First-principles data

r2SCAN, intrinsic part, bands filled at 300 K run on 4Hb-TaS2 in P63/mmc finished: unconventional spin Hall conductivity (r²SCAN, spin polarisation along the spin flow) = 25 ħ/e S/cm, spin Hall conductivity σ_SH from the r2SCAN meta-GGA = -26 ħ/e S/cm
r2SCAN, intrinsic part, bands filled at 300 K run on Hf5ZrN6 in C2/m, no. 12 finished: unconventional spin Hall conductivity (r²SCAN, spin polarisation along the spin flow) = 70 ħ/e S/cm, spin Hall conductivity σ_SH from the r2SCAN meta-GGA = -217 ħ/e S/cm
r2SCAN, intrinsic part, bands filled at 300 K run on Ca3Ni4Ga4 in I-43m, no. 217 finished: unconventional spin Hall conductivity (r²SCAN, spin polarisation along the spin flow) = 0 ħ/e S/cm, spin Hall conductivity σ_SH from the r2SCAN meta-GGA = 249 ħ/e S/cm
r2SCAN, intrinsic part, bands filled at 300 K run on heazlewoodite (Ni3S2) finished: unconventional spin Hall conductivity (r²SCAN, spin polarisation along the spin flow) = 37 ħ/e S/cm, spin Hall conductivity σ_SH from the r2SCAN meta-GGA = 48 ħ/e S/cm
r2SCAN, intrinsic part, bands filled at 300 K run on Zr3Ta2C5 in C2/m, no. 12 finished: unconventional spin Hall conductivity (r²SCAN, spin polarisation along the spin flow) = 94 ħ/e S/cm, spin Hall conductivity σ_SH from the r2SCAN meta-GGA = -104 ħ/e S/cm
r2SCAN, intrinsic part, bands filled at 300 K run on Ti5O2 in C2/c finished: unconventional spin Hall conductivity (r²SCAN, spin polarisation along the spin flow) = 52 ħ/e S/cm, spin Hall conductivity σ_SH from the r2SCAN meta-GGA = -82 ħ/e S/cm
r2SCAN, intrinsic part, bands filled at 300 K run on Re2N in P6_3/mmc, no. 194 finished: unconventional spin Hall conductivity (r²SCAN, spin polarisation along the spin flow) = 158 ħ/e S/cm, spin Hall conductivity σ_SH from the r2SCAN meta-GGA = -94 ħ/e S/cm
r2SCAN, intrinsic part, bands filled at 300 K run on Ca7Bi3O2 in Cmmm, no. 65 finished: unconventional spin Hall conductivity (r²SCAN, spin polarisation along the spin flow) = 49 ħ/e S/cm, spin Hall conductivity σ_SH from the r2SCAN meta-GGA = -86 ħ/e S/cm
r2SCAN, intrinsic part, bands filled at 300 K run on Cu2SiTe3 in Imm2, no. 44 finished: unconventional spin Hall conductivity (r²SCAN, spin polarisation along the spin flow) = 129 ħ/e S/cm, spin Hall conductivity σ_SH from the r2SCAN meta-GGA = 118 ħ/e S/cm
r2SCAN, intrinsic part, bands filled at 300 K run on SbTeSe3 in P-1, no. 2 finished: unconventional spin Hall conductivity (r²SCAN, spin polarisation along the spin flow) = 3 ħ/e S/cm, spin Hall conductivity σ_SH from the r2SCAN meta-GGA = 0 ħ/e S/cm
r2SCAN, intrinsic part, bands filled at 300 K run on Bi12GaO20 in I23 finished: unconventional spin Hall conductivity (r²SCAN, spin polarisation along the spin flow) = 47 ħ/e S/cm, spin Hall conductivity σ_SH from the r2SCAN meta-GGA = 84 ħ/e S/cm
r2SCAN, intrinsic part, bands filled at 300 K run on LiSb2Te4 in R-3m, no. 166 finished: unconventional spin Hall conductivity (r²SCAN, spin polarisation along the spin flow) = 30 ħ/e S/cm, spin Hall conductivity σ_SH from the r2SCAN meta-GGA = 141 ħ/e S/cm
r2SCAN, intrinsic part, bands filled at 300 K run on BaNb7O9 in P4/mmm, no. 123 finished: unconventional spin Hall conductivity (r²SCAN, spin polarisation along the spin flow) = 17 ħ/e S/cm, spin Hall conductivity σ_SH from the r2SCAN meta-GGA = -44 ħ/e S/cm
r2SCAN, intrinsic part, bands filled at 300 K run on HfNi3Ge2 in C2/m, no. 12 (remark: without its moments) finished: unconventional spin Hall conductivity (r²SCAN, spin polarisation along the spin flow) = 166 ħ/e S/cm, spin Hall conductivity σ_SH from the r2SCAN meta-GGA = 93 ħ/e S/cm
r2SCAN, intrinsic part, bands filled at 300 K run on Ta5Al3B in P6_3/mcm, no. 193 finished: unconventional spin Hall conductivity (r²SCAN, spin polarisation along the spin flow) = 118 ħ/e S/cm, spin Hall conductivity σ_SH from the r2SCAN meta-GGA = -963 ħ/e S/cm
r2SCAN, intrinsic part, bands filled at 300 K run on V2AlC MAX phase finished: unconventional spin Hall conductivity (r²SCAN, spin polarisation along the spin flow) = 75 ħ/e S/cm, spin Hall conductivity σ_SH from the r2SCAN meta-GGA = -116 ħ/e S/cm
r2SCAN, intrinsic part, bands filled at 300 K run on Y2Mo3Ge4 in Pnma, no. 62 finished: unconventional spin Hall conductivity (r²SCAN, spin polarisation along the spin flow) = 72 ħ/e S/cm, spin Hall conductivity σ_SH from the r2SCAN meta-GGA = 12 ħ/e S/cm
r2SCAN, intrinsic part, bands filled at 300 K run on Sc2MgIr3 in Cmmm, no. 65 finished: unconventional spin Hall conductivity (r²SCAN, spin polarisation along the spin flow) = 35 ħ/e S/cm, spin Hall conductivity σ_SH from the r2SCAN meta-GGA = -34 ħ/e S/cm
r2SCAN, intrinsic part, bands filled at 300 K run on W3NiB3 in Cmcm, no. 63 finished: unconventional spin Hall conductivity (r²SCAN, spin polarisation along the spin flow) = 263 ħ/e S/cm, spin Hall conductivity σ_SH from the r2SCAN meta-GGA = -620 ħ/e S/cm
r2SCAN, intrinsic part, bands filled at 300 K run on LuPdIn in P-62m finished: unconventional spin Hall conductivity (r²SCAN, spin polarisation along the spin flow) = 21 ħ/e S/cm, spin Hall conductivity σ_SH from the r2SCAN meta-GGA = 317 ħ/e S/cm
r2SCAN, intrinsic part, bands filled at 300 K run on MgPb2Bi2 in Cmc2_1, no. 36 finished: unconventional spin Hall conductivity (r²SCAN, spin polarisation along the spin flow) = 72 ħ/e S/cm, spin Hall conductivity σ_SH from the r2SCAN meta-GGA = 245 ħ/e S/cm
r2SCAN, intrinsic part, bands filled at 300 K run on NaZnAl in Imma, no. 74 (remark: two meshes differ by 31) finished: unconventional spin Hall conductivity (r²SCAN, spin polarisation along the spin flow) = 34 ħ/e S/cm
r2SCAN, intrinsic part, bands filled at 300 K run on rock-salt LaSb finished: unconventional spin Hall conductivity (r²SCAN, spin polarisation along the spin flow) = 0 ħ/e S/cm, spin Hall conductivity σ_SH from the r2SCAN meta-GGA = 8 ħ/e S/cm
r2SCAN, intrinsic part, bands filled at 300 K run on TaCuSi in Pnma, no. 62 finished: unconventional spin Hall conductivity (r²SCAN, spin polarisation along the spin flow) = 197 ħ/e S/cm, spin Hall conductivity σ_SH from the r2SCAN meta-GGA = -1318 ħ/e S/cm
r2SCAN, intrinsic part, bands filled at 300 K run on NbMo in Cmmm, no. 65 finished: unconventional spin Hall conductivity (r²SCAN, spin polarisation along the spin flow) = 74 ħ/e S/cm, spin Hall conductivity σ_SH from the r2SCAN meta-GGA = -462 ħ/e S/cm
r2SCAN, intrinsic part, bands filled at 300 K run on LiLa2Ir4Ge3 in P-4m2, no. 115 finished: unconventional spin Hall conductivity (r²SCAN, spin polarisation along the spin flow) = 146 ħ/e S/cm, spin Hall conductivity σ_SH from the r2SCAN meta-GGA = 247 ħ/e S/cm
r2SCAN, intrinsic part, bands filled at 300 K run on As3O3S in R-3, no. 148 finished: unconventional spin Hall conductivity (r²SCAN, spin polarisation along the spin flow) = 134 ħ/e S/cm, spin Hall conductivity σ_SH from the r2SCAN meta-GGA = 109 ħ/e S/cm
r2SCAN, intrinsic part, bands filled at 300 K run on Pt7Ga in Fm-3m, no. 225 finished: unconventional spin Hall conductivity (r²SCAN, spin polarisation along the spin flow) = 0 ħ/e S/cm, spin Hall conductivity σ_SH from the r2SCAN meta-GGA = 1227 ħ/e S/cm
r2SCAN, intrinsic part, bands filled at 300 K run on Ta3C2 in P-3m1, no. 164 finished: unconventional spin Hall conductivity (r²SCAN, spin polarisation along the spin flow) = 36 ħ/e S/cm, spin Hall conductivity σ_SH from the r2SCAN meta-GGA = -652 ħ/e S/cm
r2SCAN, intrinsic part, bands filled at 300 K run on Pt4Ag in R-3m finished: unconventional spin Hall conductivity (r²SCAN, spin polarisation along the spin flow) = 324 ħ/e S/cm, spin Hall conductivity σ_SH from the r2SCAN meta-GGA = 1732 ħ/e S/cm
r2SCAN, intrinsic part, bands filled at 300 K run on YPdTl in P-62m, no. 189 finished: unconventional spin Hall conductivity (r²SCAN, spin polarisation along the spin flow) = 192 ħ/e S/cm, spin Hall conductivity σ_SH from the r2SCAN meta-GGA = 443 ħ/e S/cm
r2SCAN, intrinsic part, bands filled at 300 K run on Li5Au6Ge in Immm, no. 71 finished: unconventional spin Hall conductivity (r²SCAN, spin polarisation along the spin flow) = 104 ħ/e S/cm, spin Hall conductivity σ_SH from the r2SCAN meta-GGA = 321 ħ/e S/cm